r2SCAN+rVV10 run on a free-standing (101) film of 8 cation layers cut from non-polar orthorhombic (Pbcn) Hf0.5Zr0.5O2, indexed on a 4.9 × 5.7 × 5.2 Å cell, Hf and Zr in alternate planes, bare (remark: not checked against measurements; it may have no barrier to the lower form; only metastable; the k-mesh can miss a band edge) finished: ionisation potential referenced to the lower of the two faces' vacuum levels = 6.84 eV, χ (face with higher E_vac) = 2.53 eV, electron affinity Eea of the termination with the lower vacuum energy = 2.46 eV, calculated VBM–CBM gap (counting any surface states) = 4.37 eV
r2SCAN+rVV10 run on vacuum-separated ZrO2 (100) slab containing 6 cation planes and constructed from the non-centrosymmetric orthorhombic structure (space group Pca2_1), polar axis along c, 1×2 supercell, clean surfaces, 2 Sm substituting for Zr in the second cation layer, 1 O vacancy, both per 51 Å² supercell (remark: not checked against measurements; the k-mesh can miss a band edge; 4f levels left out) finished: ionisation energy at the face closer to the dopants = 7.15 eV, energy from the valence band maximum to the vacuum level at the far face = 7.58 eV, dopant-side electron affinity = 3.36 eV, electron affinity χ on the far side of the film = 3.79 eV, calculated VBM–CBM gap (counting any surface states) = 3.79 eV
r2SCAN+rVV10 run on substrate-free ZrO2 film 6 cation layers thick, cut parallel to the (101) plane of the tetragonal P42/nmc crystal, indexed on a 3.6 × 3.6 × 5.2 Å cell, 2 H2O adsorbed on each face, 2 Al substituting for Zr and 1 O vacancy per 45 Å² cell, dopants in the central layers (remark: not checked against measurements; the doped film is only metastable; sensitive to the arrangement of H; the k-mesh can miss a band edge) finished: ionisation energy I measured to the upper of the slab's two vacuum levels = 6.97 eV, ionisation potential referenced to the lower of the two faces' vacuum levels = 6.37 eV, χ (face with higher E_vac) = 3.16 eV, electron affinity Eea of the termination with the lower vacuum energy = 2.56 eV, calculated VBM–CBM gap (counting any surface states) = 3.81 eV
one-shot HSE06 on r2SCAN+rVV10 orbitals and geometries run on substrate-free HfO2 film 5 cation layers thick, cut parallel to the (101) plane of the tetragonal P42/nmc crystal, indices w.r.t. 3.6×3.6×5.2 Å cell, O swapped for 2 F on both sides, 4× per side per 45 Å² (remark: not checked against measurements; it may have no barrier to the lower form; only metastable; the k-mesh can miss a band edge) finished: E_vac − E_VBM averaged over both surfaces = 9.12 eV, EA (average of both surfaces) = 3.04 eV
one-shot HSE06 on r2SCAN+rVV10 orbitals and geometries run on a free-standing (001) film of 6 cation layers cut from monoclinic (P21/c) ZrO2, with 3 H2O taken up on each face per 27 Å² cell (remark: this method missed its lab check; sensitive to the arrangement of H; the k-mesh can miss a band edge) finished: IP (bulk VBM, average of both sides) = 6.84 eV
r2SCAN+rVV10 run on a free-standing (100) film of 6 cation layers cut from rutile (P42/mnm) TiO2, 2×2 cell, with 1 × (O replaced by 2 Cl) on each face per 54 Å² cell (remark: the same calculation in HSE06 missed its lab check; the k-mesh can miss a band edge) finished: IP (bulk VBM, average of both sides) = 8.05 eV
r2SCAN+rVV10 run on substrate-free (10-10) slab of 4 cation planes cut from hexagonal La2O3 (space group P-3m1), 2×1 slab with H2O adsorbed on both sides, 2 per 48 Å² on each, indexed to a 3.9 × 3.9 × 6.1 Å cell (remark: not checked against measurements; sensitive to the arrangement of H; the k-mesh can miss a band edge) finished: ionisation energy I measured to the upper of the slab's two vacuum levels = 5.58 eV, ionisation potential referenced to the lower of the two faces' vacuum levels = 5.35 eV, χ (face with higher E_vac) = 1.44 eV, electron affinity Eea of the termination with the lower vacuum energy = 1.22 eV, calculated VBM–CBM gap (counting any surface states) = 4.14 eV
r2SCAN+rVV10 run on m-ZrO2 (001) slab in vacuum (P21/c, 6 cation layers), 2×1, bare, 1 Be for Zr and 1 O vacancy per cell (54 Å²), dopants in the cation layer just beneath the outermost one (remark: not checked against measurements; the k-mesh can miss a band edge) finished: ionisation energy at the face closer to the dopants = 8.07 eV, energy from the valence band maximum to the vacuum level at the far face = 8.11 eV, dopant-side electron affinity = 3.87 eV, electron affinity χ on the far side of the film = 3.91 eV, calculated VBM–CBM gap (counting any surface states) = 4.20 eV
r2SCAN+rVV10 run on vacuum-separated Hf0.5Zr0.5O2 (100) slab containing 6 cation planes and constructed from the non-centrosymmetric orthorhombic structure (space group Pca2_1), polar axis c, alternating Hf and Zr cation planes, 1×2 surface supercell, unpassivated, 2 In_Hf + 1 V_O per 51 Å² cell, dopants in the middle layers (remark: not checked against measurements; the doped film is only metastable; the k-mesh can miss a band edge) finished: ionisation energy at the face with the higher vacuum level before doping = 7.47 eV, ionisation potential at the surface with the lower vacuum level before doping = 7.65 eV, electron affinity on the side that had the higher vacuum level in the undoped film = 3.82 eV, EA at the face with the lower vacuum level prior to doping = 3.99 eV, calculated VBM–CBM gap (counting any surface states) = 3.65 eV
one-shot HSE06 on r2SCAN+rVV10 orbitals and geometries run on free-standing (110)-cut slab of CaF₂-type CeO2 (Fm-3m) containing 8 cation planes, HCl uptake: 2 per 42 Å² per face (remark: this method missed its lab check; sensitive to the arrangement of H; the k-mesh can miss a band edge) finished: bulk-referenced ionization potential on the side with the higher vacuum level = 8.35 eV, ionisation energy from the bulk band edge (face with the lower vacuum level) = 8.15 eV
one-shot HSE06 on r2SCAN+rVV10 orbitals and geometries run on a free-standing (100) film of 6 cation layers cut from α-PbO2-type (Pbcn) GeO2, indexed on a 4.3 × 5.3 × 4.8 Å cell, with 1 H2O taken up on each face per 25 Å² cell (remark: this method missed its lab check; sensitive to the arrangement of H; the k-mesh can miss a band edge) finished: IP (bulk VBM, average of both sides) = 8.95 eV
one-shot HSE06 on r2SCAN+rVV10 orbitals and geometries run on substrate-free HfO2 film 6 cation layers thick, cut parallel to the (101) plane of the tetragonal P42/nmc crystal, indexed on a 3.6 × 3.6 × 5.2 Å cell, with 2 H2O taken up on each face, doped with 1 Ti for Hf per 45 Å² cell, dopants in the middle layers (remark: not checked against measurements; sensitive to the arrangement of H; the k-mesh can miss a band edge) finished: ionisation energy at the face with the higher vacuum level before doping = 7.45 eV, ionisation potential at the surface with the lower vacuum level before doping = 7.72 eV, electron affinity on the side that had the higher vacuum level in the undoped film = 2.59 eV, EA at the face with the lower vacuum level prior to doping = 2.86 eV, calculated VBM–CBM gap (counting any surface states) = 4.86 eV